## zinc-blende BN, interstitial zinc (Zn_i) diffusion, doubly positive
RPA+ on HSE06's orbitals results
remark: this method missed its lab check
Em (3D): 1.54 eV